First-principles data

## Ta10W in C2/m, (001) surface, 12.3 Å film
DFT-LDA results
remark: doubtful: it includes the strain energy of another functional's geometry
specific surface energy: 3.23 J m⁻²

## ordered W0.25Mo0.75S0.25Se1.75 in P3m1, v_Se^{×} (site 2 of 7), 36-atom simulation cell
r2SCAN+rVV10 results
average outward movement of the atoms coordinating the defect site: -0.088 Å
largest displacement of a host atom: 0.096 Å

## Cs2Cu2Cd2Se3S in Cm
GGA-PBEsol results
remark: doubtful: the cell and its end members may not have kept one structure
ΔH_mix relative to CsCuCdSe2 (Cmme) and CsCuCdS2 (Cmme): 1.352 meV/atom

## AsP in P3m1, free-standing 2D crystal, 2L
r2SCAN+D3(BJ) results
remark: doubtful
CBM depth below vacuum: 4.73 eV

## Hf4RuZn3 in P4/mmm, (110) surface, 11.5 Å film
r2SCAN meta-GGA results
DOS within ~0.2 eV of EF: 0.668 states/eV per atom

## half-Heusler PdMgSb, Sn_Sb, doped with 5% tin
r2SCAN meta-GGA results
unit cell dimension a: 6.294 Å
average bond length at the dopant site (4 nearest neighbors): 2.725 Å
change in average atomic volume: -0.044 %

## Pt3MnO8 in R-3m, free-standing 2D crystal, 2L
r2SCAN+rVV10 results
remark: not the ground state
cleavage energy: 0.45 J m⁻²

## AgPtRh in P4/nmm
PET-OMAD-S (machine-learned potential) results
isotropic shear modulus μ (Hill approximation): 82.92 GPa
Hill-averaged Young's modulus: 218.5 GPa
c11: 369.2 GPa
c12: 106.0 GPa
c13: 149.0 GPa
c33: 261.5 GPa

## (110) ordered Ta0.5Nb0.5W surface in Fm-3m, 9.1 Å slab
r2SCAN meta-GGA results
specific surface energy: 2.97 J m⁻²

## ZrHfBa3O7 in Cmcm
r2SCANh results
remark: doubtful: it includes the strain energy of another functional's geometry
ΔH_mix relative to Ba3Hf2O7 (I4/mmm) and Ba3Zr2O7 (I4/mmm): -0.200 meV/atom

## D022 Al3Ta, Pb_Al (site 1 of 2), substitution level 1/27
optB88-vdW results
remark: doubtful: it includes the strain energy of another functional's geometry
ΔE_sub: 2.81 eV

## BiSn2Cu3 in P63/mmc, Sb_Sn, substitution level 1/12
r2SCAN meta-GGA results
unit cell dimension a: 4.226 Å
unit-cell edge length c: 15.22 Å
average bond length at the dopant site (6 nearest neighbors): 2.722 Å
change in average atomic volume: 0.256 %